Calculated properties

1. Ca2TiNbO6 [P2_1/m]: r2SCAN+U largest spin moment within a sphere 0.63 μB, best other order less best altermagnet -11 meV per magnetic atom
2. CsKCuCl4 [P2_1/m]: r2SCAN+U+rVV10 largest spin moment within a sphere 0.60 μB
3. MgMnTe2 [P-4m2]: r2SCAN+rVV10 largest spin moment within a sphere 4.36 μB
4. VRhSb [F-43m]: r2SCAN meta-GGA largest spin moment within a sphere 1.73 μB
5. Nb2Mn3Fe [C2]: r2SCAN meta-GGA largest spin moment within a sphere 2.83 μB
6. Eu2LuNbO6 [P2_1/c]: r2SCAN meta-GGA largest spin moment within a sphere 6.62 μB, best other order less best altermagnet -4.0 meV per magnetic atom
7. Ag2NiPdO4 [P2/m]: r2SCAN+U largest spin moment within a sphere 1.67 μB
8. Zr2Fe3Rh [P6_3/mmc]: r2SCAN meta-GGA largest spin moment within a sphere 2.58 μB, best other order less best altermagnet -274 meV per magnetic atom
9. Ba2PuS6 [P4_2/nmc]: r2SCAN+rVV10 largest spin moment within a sphere 3.98 μB
10. La3Cr2N6 [I4/mmm]: r2SCAN meta-GGA largest spin moment within a sphere 1.23 μB
11. YCo3Ga2 [P6/mmm]: r2SCAN meta-GGA largest spin moment within a sphere 1.87 μB
12. V12FeCo3 [Pmmm]: r2SCAN meta-GGA largest spin moment within a sphere 1.41 μB